At the DFT-HSE06 level, indium on the silver site in tetragonal AgIn₅Se₈ [No. 111] (remark: further charges may be stable) shows a transition level above valence band (+2/+1) of 1.12 eV, a transition level below conduction band (+2/+1) of 0.06 eV, a transition level above valence band (+1/0) of 1.17 eV and a transition level below conduction band (+1/0) of 0.02 eV.